First-principles data

crystal	space group	case	functional	remark	result
ZrPt6Ag	P4/mmm	-1.2% biaxial strain in the (001) plane	MS-PBEl	-	density of states within about 0.2 eV of the Fermi level 0.798 states/eV per atom; energy relative to the unstrained cell 4.228 meV/atom; mean in-plane stress, positive in tension -3.861 GPa
Pt2LaP	#65	-	MACE-MPA-0 (machine-learned potential)	without LO-TO splitting	top optical phonon 377 cm⁻¹